Simulation summary

r2SCAN+SOC predicts that WCu3 (Pm-3m) has a calculated band gap of 0.00 eV.
r2SCAN gives TaVTi4Ga2 (I4/mmm, No. 139) (remark: without LO-TO splitting) a top optical phonon of 278 cm⁻¹.
GW (G0W0 from HSE06) gives ZrSnPtSe6 (Cm, No. 8) a calculated smallest direct gap of 1.727 eV.
PET-OMat-S (machine-learned potential) predicts that TiCrRu4Ir2 (Cmmm, No. 65) has a transverse speed of sound in a polycrystal of 3.280 km/s and an elastic Debye temperature of 451.2 K.
r2SCAN+D3(BJ) gives MgPb2Br5Cl (Cm) (remark: doubtful: it includes the strain energy of another functional's geometry) an energy of formation of -1.49 eV per atom.
PBEsol gives Hg2Zn3S2Te3 (R3m) a shear modulus (Hill average) of 19.19 GPa, a Young's modulus (Hill average) of 51.29 GPa, an elastic constant C11 of 80.26 GPa, an elastic constant C12 of 38.33 GPa, an elastic constant C13 of 34.90 GPa and an elastic constant C33 of 95.18 GPa.
HSE06 gives SrCaAgP (F-43m) a calculated band gap of 0.25 eV.
HSE06 predicts that Zn2Cd4SeTe5 (P3m1) (+3% biaxial strain in the (0001) plane) has a calculated smallest direct gap of 1.300 eV, an energy relative to the unstrained cell of 13.83 meV/atom and a mean in-plane stress, positive in tension of 2.220 GPa.